At the DFT-PBEsol level, the non-polar Pbcn phase of HfO2 with 6.25% of the cations replaced by Sr and 12.5% by Ta (σ = 0, single SQS configuration, Hf26Ta4Sr2O64) (remark: not checked against measurements) shows a calculated band gap (counting any defect levels) of 3.72 eV.